Calculated properties

the gas-phase dissociation SiH2(SH)⁺ → SiH(SH) + H⁺
functional: ωB97M-V//ωB97X-D3(BJ)
remark: not checked against measurements
ΔE of dissociation at 0 K: 8.41 eV

OH-terminated amorphous SiO2 (4.1 OH nm⁻²), C atom (in a molecule with no bond to the surface; bonded to H and 2 C; one of 5 alike) of intact adsorbed aniline, 0.69 nm⁻² coverage
functional: r²SCAN ΔSCF on r²SCAN+rVV10 geometries
remark: not checked against measurements; one small patch, and a learned potential made the glass; the surface is metastable, as it has a lower form
core-level C 1s binding-energy shift (relative to C bonded to H and 2 C in gaseous aniline, 1.39 and 1.39 Å from its heavy neighbours): -0.10 eV
initial-state part of the C 1s shift (relative to C bonded to H and 2 C in gaseous aniline, 1.39 and 1.39 Å from its heavy neighbours): 0.66 eV
final-state (screening) part of the C 1s shift (relative to C bonded to H and 2 C in gaseous aniline, 1.39 and 1.39 Å from its heavy neighbours): -0.76 eV

adsorbed PF3 on the Ni/Si-terminated (111) surface of NiSi, lateral cell area: 1.16 nm²
functional: r²SCAN+rVV10//rev-vdW-DF2
remark: not checked against measurements
E_ads per adsorbate at 0.9 nm⁻² (average, negative = bound): -1.15 eV
E_ads per adsorbate at 1.7 nm⁻² (average, negative = bound): -1.12 eV
E_ads per adsorbate at 2.6 nm⁻² (average, negative = bound): -1.11 eV
E_ads per adsorbate at 3.5 nm⁻² (average, negative = bound): -1.04 eV
E_ads per adsorbate at 4.3 nm⁻² (average, negative = bound): -0.94 eV
E_ads per adsorbate at 5.2 nm⁻² (average, negative = bound): -0.82 eV

amorphous TiO2 surface with an OH density of 4.1 nm⁻², tricarbonyl(trimethylenemethane)ruthenium adsorbed on a full inhibitor layer of trimethoxy(propyl)silane (bound by Si(nPr)(OMe)3 + H* → SiC5H13O2* + CH4O; 2.0 per nm²), less one molecule per cell,, slab cell with a surface area of 1.46 nm²
functional: HSE06-D3(BJ)//r²SCAN+rVV10
remark: not checked against measurements; one patch of a glass that a learned potential made
adsorption energy of the intact molecule, negative when bound: -0.92 eV